cubic Y₂O₃, zirconium–silicon complex (ZrY–SiY), charge state +1, total spin 1/2, Y sites with CN = 6 (avg. Y–O 2.28 Å) and CN = 6 (avg. 2.28 Å), point group ≈ C1 by DD-PBE0 on HSE06 geometries (remark: this charge is never the stable one) => net spin on all the O atoms 0.34 electrons, net spin on all the Si atoms 0.01 electrons, net spin on all the Y atoms 0.20 electrons, net spin on all the Zr atoms 0.45 electrons